DFT results

r2SCAN+rVV10 gives orthorhombic CoTaSe5 (Cmcm) a cell volume per atom of 20.8 Å3/atom.